{"compound": "gaseous MoCp(OH)2", "system": "name: (cyclopentadienyl)dihydroxomolybdenum", "method": "ωB97X-D3(BJ)", "remark": "a ground state's spin is unsure", "shortest Mo–C bond length (central atom to ligand) [angstrom]": 2.267, "longest Mo(center)–C(ligand) distance [angstrom]": 2.314, "shortest Mo–O bond length (central atom to ligand) [angstrom]": 1.890, "longest Mo(center)–O(ligand) distance [angstrom]": 1.901, "minimum cyclopentadienyl–molybdenum–oxygen angle [°]": 121, "largest Cg–Mo–O angle (Cg = Cp ring centroid) [°]": 126}
{"compound": "SiOCH, modeled as methylated amorphous SiO2 with 2.8 Si-CH3 and 1.4 OH per nm²", "system": "reaction [C8H17O3P]H* + RuO4 → [C8H17O3P]ORuO2(OH)* at a full inhibitor layer of octylphosphonic acid (bound by OctPO3H2 + OH* → PC8H18O3* + H2O; 0.7 per nm²), 1.45 nm² cell, gas at 10 Pa", "method": "transition-state theory on ωB97M-V//r²SCAN+rVV10", "remark": "not checked against measurements; its electronic state is in doubt; one patch of a glass that a learned potential made; the slab may have a lower form; with estimated vibrations", "Arrhenius Ea of the reaction from the adsorbed state at 250 °C [eV]": 1.03, "log k (base 10, k in s⁻¹) for the surface reaction from the adsorbed state at 250 °C": 2.3, "log10 of the reverse rate constant in s⁻¹ at 250 °C": -17.3, "log10 of the reaction probability at 250 °C": -9.5}
{"compound": "C_Sn defect in a free-standing 1T-SnS2 monolayer", "method": "rev-vdW-DF2", "remark": "such values missed their lab check", "acceptor level (0/−1) above Ev [eV]": 1.86, "acceptor level (0/−1) below Ec [eV]": -0.37, "Fermi-level position of the 0/-1 charge-state transition, with the vacuum level as zero [eV]": -5.09, "double acceptor level (−1/−2) above Ev [eV]": 2.16, "double acceptor level (−1/−2) below Ec [eV]": -0.67, "Fermi-level position of the -1/-2 charge-state transition, with the vacuum level as zero [eV]": -4.79}
{"compound": "gaseous CuCp(py)⁺", "system": "doublet, cation of: (cyclopentadienyl)(pyridine)copper", "method": "ωB97X-D3(BJ)", "net atomic charge of copper in the Hirshfeld scheme [e]": 0.52, "Hirshfeld fragment charge of Cp [e]": 0.16, "Hirshfeld charge on the pyridine ligand [e]": 0.32, "Cu Hirshfeld spin population": 0.33, "cyclopentadienyl ligand spin population from Hirshfeld analysis": 0.65, "Hirshfeld spin population on the pyridine ligand": 0.02}
{"compound": "gas-phase dissociative ionization e⁻ + LaH(vinyl)2 → La(vinyl)2⁺ + H + 2 e⁻", "method": "r²SCAN-D4//ωB97X-D3(BJ)", "remark": "not checked against measurements", "reaction threshold energy from thermochemistry at 0 K [eV]": 7.67}
{"compound": "gas-phase dissociative electron attachment e⁻ + AlMe3(OMe2) → AlMe3⁻ + Me2O", "method": "r²SCAN-D4//ωB97X-D3(BJ)", "remark": "not checked against measurements", "reaction threshold energy from thermochemistry at 0 K [eV]": 0.78}
{"compound": "amorphous Ga2O3", "system": "O atom (bonded to 3 Ga; 3.83 Å from the defect) at interstitial H (charge -1; as H on metal; nearest metals Ga at 1.6 Å, Ga at 2.0 Å, Ga at 2.7 Å, Ga at 2.8 Å and Ga at 3.2 Å)", "method": "DFT (r2SCAN)", "remark": "not checked against measurements; a learned potential made the glass; usually not the lowest form at this charge; without the cell's charged background, about 0.2 eV higher per unit of positive charge; with the core hole its sign may differ", "initial-state contribution to the O 1s binding energy shift from the average over O atoms in the defect-free film [eV]": 0.16, "initial-state chemical shift of the O 1s XPS binding energy from the same atom's defect-free value [eV]": -0.15}
{"compound": "gas-phase dissociative ionization e⁻ + MoO2(OiPr) → MoO2 + OiPr⁺ (rearranged) + 2 e⁻", "method": "B2GP-PLYP-D3(BJ)//ωB97X-D3(BJ)", "remark": "not checked against measurements", "reaction threshold energy from thermochemistry at 0 K [eV]": 10.30}
{"compound": "solid W4Cl16S4", "system": "molecular crystal, space group P21/c, 2 formula units per primitive cell", "method": "rev-vdW-DF2", "remark": "this method missed its lab check on differences between like compounds; melting and decomposition are ignored; this functional's sublimation energies depend on the pseudopotentials", "log10 VP (Pa, 0 °C)": -0.7, "log10 VP (Pa, 25 °C)": 0.6, "log10 VP (Pa, 50 °C)": 1.6, "log10 VP (Pa, 100 °C)": 3.4, "sublimation point at 1 Torr [K]": 335}
{"compound": "InGaZnO4 (amorphous, quench rate = 3 K/ps)", "system": "Zn atom (bonded to 5 O at 1.94 to 2.39 Å), defect-free, quenched sample 1", "method": "DFT (r2SCAN)", "remark": "such values missed their lab check; a learned potential made the glass", "zinc-67 quadrupolar coupling C_Q [MHz]": -19.1, "EFG tensor asymmetry": 0.60}
{"compound": "Ru(0001), with a quarter layer of O in hcp hollows (2×2)", "system": "surface Ru atom (bonded to O and 9 Ru, and to O of the adsorbate; 1.1 Å below the adsorbate-free surface's top heavy atom; one of 4 alike) beside reacted O2 (split into 2 × O (on Ru)), coverage 0.99 per nm²", "method": "r²SCAN ΔSCF on r²SCAN+rVV10 geometries", "remark": "other products may be lower", "Ru 3d5/2 core-level binding energy relative to EF (calibrated against one experimental peak) [eV]": 280.34, "Ru 3d5/2 CLS relative to the substrate component [eV]": 0.35, "initial-state term of ΔEB(Ru 3d5/2) relative to the substrate line [eV]": 0.43, "ΔBE_final(Ru 3d5/2) vs. substrate peak [eV]": -0.08}
{"compound": "interfacial S at coincident Mo(110)/TiN(001)", "system": "one solute atom per 0.84 nm², matched at 12:10 surface cells, rotated by 26.2°, TiN strained by -1.9% and -4.1%", "method": "DFT (PBEsol)", "remark": "not checked against measurements; an idealized interface, with no sites tried inside the TiN", "ΔE_seg for the most stable segregation site, bulk Mo substitutional reference (negative = attractive) [eV]": -3.35}
{"compound": "bare (111)-oriented copper surface", "system": "C atom (bonded to 2 O and C) of intact adsorbed tBuCOOH, coverage 1.14 per nm²", "method": "PBEsol ΔSCF on r²SCAN+rVV10 geometries", "remark": "its lab check passed, but had no case like this", "C 1s core-level binding energy relative to EF (calibrated against one experimental peak) [eV]": 287.47}
{"compound": "free-standing (100) slab of polar orthorhombic (Pca21) HfO2 with 4 cation layers", "system": "polar axis c, with 2 H2O taken up on each face per 25 Å² cell", "method": "HSE06 on r²SCAN+rVV10 geometries", "remark": "not checked against measurements; sensitive to the arrangement of H", "abs(E_vac(top face) − E_vac(bottom face)) [eV]": 0.00, "IE shift vs. bare film (from bulk Ev, avg. of both faces) [eV]": -2.08}
{"compound": "aqueous etch step in which OH⁻ breaks the Si-N bond of Si(NH2)2-NH in silicon nitride modeled as the ring cluster Si(NH2)2NH(SiH2NH)2", "system": "3 further explicit waters, etchant at 1 mol/L, associative path", "method": "ωB97M-V/C-PCM//B3LYP-D4", "remark": "this method missed its lab check; in ωB97M-V/SMD it lies below a neighboring minimum, so is no barrier from that side", "relative Gibbs energy of the third transition state (hydrogen transfer, 25 °C, separated reactants = 0) [kJ mol⁻¹]": 75.4}
{"compound": "oxygen vacancy in amorphous In–Ga–O (In:Ga = 1:1)", "system": "180-atom sample no. 1", "method": "r²SCAN + transition-state theory", "remark": "a learned potential made the glass; not checked against measurements", "log D (base 10, D in cm²/s) for the +2 charge state at 100 °C": -19.9, "log D (base 10, D in cm²/s) for the +2 charge state at 200 °C": -16.0, "log D (base 10, D in cm²/s) for the +2 charge state at 300 °C": -13.5, "log D (base 10, D in cm²/s) for the +2 charge state at 400 °C": -11.8}
{"compound": "Ir", "space_group": "Fm-3m", "system": "interstitial C at the 1/2⟨110⟩ edge dislocation, Burgers vector 1/2⟨110⟩, line along ⟨112⟩, glide plane (111), one defect per 9.4 Å of line", "method": "r²SCAN on PBEsol geometries", "remark": "this method missed its lab check in other metals", "defect–dislocation interaction energy, with attraction counted as positive [eV]": 1.85}
{"compound": "gas-phase reaction Sn(NMe2)2(OiPr)2 → Sn(NMe2)(OiPr)2 + NMe2", "method": "ωB97M(2)//PBE0-D3(BJ)", "remark": "not checked against measurements", "bond-breaking enthalpy at 298 K [kJ mol⁻¹]": 252.1}
{"compound": "SiClOH* dissociation to SiOH* and Cl* on Mo/Si-terminated t-MoSi2(110)", "method": "RPBE//rev-vdW-DF2", "forward activation barrier from the adsorbed reactant [eV]": 0.15}
{"compound": "clean (110)-oriented RuAl surface", "system": "surface Ru atom (bonded to 6 Al and 4 Ru, and to 2 C of the adsorbate; 0.1 Å above the adsorbate-free surface's top heavy atom; one of 2 alike) beside intact adsorbed benzotriazole, coverage 1.00 per nm²", "method": "PBEsol ΔSCF on r²SCAN+rVV10 geometries", "remark": "its lab check passed, but had no case like this", "Ru 3d5/2 CLS relative to the substrate component [eV]": 0.26}
{"compound": "intermediate in the aqueous cleavage of the Si-Si bond of SiH(OH)2-SiH3 (a cluster model of silicon) by HF", "system": "3 further explicit waters, etchant at 1 mol/L, associative path; at this point: adduct", "method": "B3LYP-D4/C-PCM", "Si–Si distance to the leaving group [angstrom]": 2.357, "interatomic distance between Si and F in the new bond [angstrom]": 1.787, "∠(new ligand–central atom–leaving group) [°]": 86}
{"compound": "gas-phase reaction GaMe2(Me-amd) → GaMe(Me-amd) + Me", "system": "Me-amd: N,N'-dimethylacetamidinato", "method": "PBE0-D3(BJ)", "length of the Ga-C bond to the dissociating ligand before dissociation [angstrom]": 1.962, "total Mayer-Wiberg bond order to the leaving ligand": 0.86, "relaxed force constant of the breaking bond [N/m]": 230, "net charge on the dissociating ligand in the undissociated reactant from Bader analysis [e]": -0.44, "electronic bond dissociation energy without fragment relaxation [kJ mol⁻¹]": 365}
{"compound": "amorphous Ga-Zn oxide (Ga:Zn = 1:1)", "system": "O atom (bonded to 2 Ga and 2 Zn at 1.92 to 2.21 Å), defect-free, quenched sample 1", "method": "r²SCAN with semicore states", "remark": "such values missed their lab check; a learned potential made the glass", "¹⁷O quadrupole coupling constant (C_Q) [MHz]": -2.71}
{"compound": "Hf0.5Zr0.5O2 (Pca2₁) doped with Ti at 18.8% of the cation sublattice", "system": "stress-free, one quasi-random Hf13Zr13Ti6O64 cell, single domain, axis 1 the long one and 3 along the polarization as counted from fluorite", "method": "DFT-LDA", "remark": "not checked against measurements", "elastic stiffness coefficient c44 (Voigt notation) [GPa]": 84, "elastic stiffness coefficient c55 (Voigt notation) [GPa]": 82, "elastic stiffness coefficient c66 (Voigt notation) [GPa]": 129}